DFT results

KAlSnSb$_2$ (P3m1, No. 156), temperature: 300, bands: hse06, carriers: electrons, doping: 19
functional: AMSET without the carriers' screening of phonons (r2SCAN's bands fitted to HSE06's, with spin-orbit coupling)
AMSET-calculated electron mobility μ$_e$ at 300 K: 147 cm²/(V s)
AMSET-calculated n-type mobility at 300 K along the axis with the second-highest mobility: 181 cm²/(V s)
fraction of electron scattering due to polar phonons in the pure crystal at 300 K: 94 %
intrinsic electron–polar-phonon scattering rate at 300 K: 28.5 per ps
AMSET-calculated mobility at 300 K for an electron concentration of 10¹⁹ cm⁻³: 93 cm²/(V s)
n-type electrical conductivity from AMSET at a carrier density of 10¹⁹ cm⁻³ and T = 300 K: 150 S/cm

Pd$_6$TeO$_8$ (Fm$\bar{3}$m, No. 225)
functional: DFT-HSE06
calculated energy gap: 1.20 eV

LaCd$_2$ZnP$_3$ (Cmcm, No. 63), temperature: 300
functional: DFT-r2SCAN
maximum directional lattice thermal conductivity at 300 K from the Boltzmann transport equation with r2SCAN: 6.74 W/(m K)
isotope-pure κ$_{ph}$ at T = 300 K, averaged over directions (BTE, r2SCAN): 4.99 W/(m K)
four-phonon scattering fraction for heat-carrying modes at 300 K from the Boltzmann transport equation with r2SCAN: 7.7 %
phonon MFP at 50% of cumulative κ$_L$ at 300 K from the Boltzmann transport equation with r2SCAN: 25.4 nm
r2SCAN-BTE κ$_l$ ∥ a at 300 K: 6.74 W/(m K)
lattice contribution to the thermal conductivity along b at 300 K (Boltzmann transport, r2SCAN meta-GGA): 6.68 W/(m K)

NaMgGeTe$_3$ (P$\bar{3}$1m, No. 162)
functional: DFT-r2SCAN
magnetic moment per atom: 0.00 μB per atom

MgZn$_2$O$_3$ (Cmc2$_1$, No. 36), temperature: 300
functional: DFT-HSE06
HSE06 κ$_{ph}$(300 K) along the crystallographic c axis from the Peierls–Boltzmann equation: 33.03 W/(m K)

FeTeSe (Pmn2$_1$, No. 31)
functional: r2SCAN+rVV10
modulus of rigidity (G): 89 GPa
modulus of elasticity in tension: 212 GPa

CuPtO$_2$ (Pmna, No. 53), temperature: 300
functional: r2SCAN+U
four-phonon scattering fraction for heat-carrying modes at 300 K from the Boltzmann transport equation with r2SCAN+U: 13.7 %
mean free path at which the normalized cumulative κ$_{ph}$ reaches 0.5 at 300 K in r²SCAN+U BTE calculations: 200.6 nm
Δκ$_{lat}$/κ$_{lat}$ on full isotopic enrichment of every element (r2SCAN+U, 300 K): 2.2 %

ZnBe$_3$Se$_4$ (P3m1, No. 156)
functional: r2SCAN+rVV10
modulus of rigidity (G): 46 GPa
modulus of elasticity in tension: 115 GPa

La$_4$TiNb$_4$O$_{15}$ (R$\bar{3}$c, No. 167)
functional: DFT-r2SCAN
mean atomic volume: 13.4 Å^3/atom

Ba$_7$Cd$_2$Zn$_4$Hf$_4$O$_{21}$ (Cm, No. 8)
functional: DD-RSH-CAM with spin-orbit coupling
calculated energy gap: 5.38 eV

Na$_6$PdSc$_2$O$_7$ (P$\bar{1}$, No. 2)
functional: r2SCAN+rVV10
volumetric mass density: 3.63 g/cc
energy above the convex hull of competing phases: 63 meV per atom
E$_{coh}$ per atom: 4.65 eV atom⁻¹

In5As3S3 (Pmm2)
functional: r2SCAN+rVV10
maximum directional lattice thermal conductivity at 300 K from the Boltzmann transport equation with r2SCAN: 6.33 W/(m K)

Zr$_3$N$_2$ (R$\bar{3}$m, No. 166)
functional: DFT-PBEsol
magnetic moment per atom: 0.00 μB per atom

MgSb2 (Immm), (103) surface
functional: r2SCAN+rVV10
work function Φ: 4.10 eV

FeVO$_4$ (ferric vanadate) (P$\bar{1}$, No. 2)
functional: derived from displacements and Berry phases for the dielectric response (r2SCAN+U)
lowest polar transverse optical phonon frequency ω$_{TO}$: 189 cm-1

Pb$_3$ZnO$_4$ (P$\bar{4}$3n, No. 218)
functional: DFT-r2SCAN
volumetric mass density: 9.25 g/cc
energy above the convex hull of competing phases: 305 meV per atom
density of states at the Fermi level: 0.04 per eV per atom

tetragonal PbTiO3 (P4mm)
functional: DFT-HSE06
calculated direct band gap: 3.98 eV

Mn$_4$SbTe$_4$ (I$\bar{4}$, No. 82), wavelength: 633, thickness: 10
functional: DFT-r2SCAN
b* component in CIE L*a*b* color space: -21
chroma: 21
planar-surface α$_s$: 61 %
visible light transmission (VLT) at 10 nm film thickness: 81 %
photon-energy span of the hyperbolic band: 0.00 eV
633 nm reflectivity contrast between light polarizations: 1 points

RaPrCuS3 (Pnma)
functional: DFT-HSE06
remark: 4f levels left out
calculated direct band gap: 1.82 eV

NiVO$_3$ (P$\bar{1}$, No. 2)
functional: r2SCAN+U
mean atomic volume: 9.8 Å^3/atom

InNbO$_3$ (R$\bar{3}$, No. 148)
functional: r2SCAN+rVV10
bulk modulus: 39 GPa

Ca$_2$GaAlO$_5$ (Ima2, No. 46)
functional: DFT-r2SCAN
static dielectric constant κ: 12.2

Cs$_2$NaInAs$_2$ (Ibam, No. 72), temperature: 300
functional: r2SCAN+rVV10
lattice thermal conductivity κ$_L$ in the c direction at 300 K from the phonon BTE with the r2SCAN functional: 1.91 W/(m K)

Sn2GeO6 (P42/mnm)
functional: DFT-HSE06
calculated direct band gap: 2.94 eV